Simulation summary

compound & symmetry & case & method & remark & result \\
\hline
tetragonal Zr$_{2}$WAl & P4/mmm & on the lattice of Ti2WAl & LDA+SOC & - & calculated energy band gap 0.00 eV \\
tetragonal Rh$_{6}$CuNiAl$_{4}$ & I4/mmm & -1.2% biaxial strain in the (001) plane & PET-OMat-S (machine-learned potential) & - & total energy per atom referenced to zero strain 3.330 meV per atom; mean in-plane normal stress in the tension-positive convention -3.314 GPa \\
orthorhombic Pt$_{2}$Ni$_{3}$TiAl$_{6}$ & Amm2 & +2.25% uniaxial strain along [100] & r²SCAN & - & largest Pt–ligand distance in the first coordination shell 3.263 Å \\
tetragonal HoY$_{2}$O$_{4}$I & P4/mmm & - & MACE-MPA-0 (machine-learned potential) & - & formation energy per atom -3.29 eV atom⁻¹ \\
hexagonal Fe$_{2}$Ni$_{7}$ & P$\bar{6}$2m & +1.2% biaxial strain in the (10-10) plane & r²SCAN & - & c 2.476 Å; calculated density 8.754 g cm⁻³; average nearest-neighbour interatomic distance 2.391 Å; distance from iron to the closest atom in its first coordination shell 2.356 Å; largest Fe–ligand distance in the first coordination shell 2.528 Å; strain along the (10$\bar{1}$0) plane normal -0.950 % \\
tetragonal SmScSi & I4/mmm & +1.2% biaxial strain in the (100) plane & SevenNet-l3i5 (machine-learned potential) & - & total energy per atom referenced to zero strain 1.939 meV per atom; mean in-plane normal stress in the tension-positive convention 1.072 GPa \\
AlGa3P2As2 & Cm & at 3 GPa & GLLB-SC & - & calculated energy band gap 2.17 eV \\
tetragonal Ba$_{2}$SeH$_{2}$ & I4/mmm & +0.8% uniaxial strain along [100] & PBEsol & doubtful: two programs disagree under PBEsol & m$_{h}$* (harmonic average over directions) 1.623 mₑ \\
trigonal ordered MoS$_{0.75}$Se$_{0.25}$Te & P3m1 & +3% biaxial strain in the (0001) plane, other dimensions held & rev-vdW-DF2 & - & average nearest-neighbour interatomic distance 2.611 Å; distance from molybdenum to the closest atom in its first coordination shell 2.479 Å; largest Mo–ligand distance in the first coordination shell 2.721 Å \\
elpasolite Cs$_{2}$KGaF$_{6}$ & - & - & MACE-MPA-0 (machine-learned potential) & - & average volume per atom 19.1 A^3/atom \\
In4Al2P3Sb2As & R3 & - & PET-OMat-S+D3(BJ) (machine-learned potential) & - & formation energy per atom -0.13 eV atom⁻¹ \\
rhombohedral LiIr$_{2}$CuO$_{6}$ & R3 & - & LAK & doubtful: it includes the strain energy of another functional's geometry & formation energy per atom -1.08 eV atom⁻¹ \\
B-Ta2O5 & C2/c & -4.5% uniaxial strain along [100] & r²SCAN & doubtful & m$_{h}$* (harmonic average over directions) 4.223 mₑ \\
rhombohedral Ag$_{3}$CuBr$_{8}$ & R$\bar{3}$m & - & PBEsol & - & calculated energy band gap 0.00 eV \\
trigonal BeZn$_{2}$Se$_{2}$Te & P3m1 & +2.25% biaxial strain in the (10-10) plane & PBEsol & - & m$_{h}$* (harmonic average over directions) 0.277 mₑ; total energy per atom referenced to zero strain 7.983 meV per atom; mean in-plane normal stress in the tension-positive convention 2.566 GPa \\
monoclinic CaCdAs & C2/m & - & OFR2 & - & calculated minimum direct energy gap 1.477 eV \\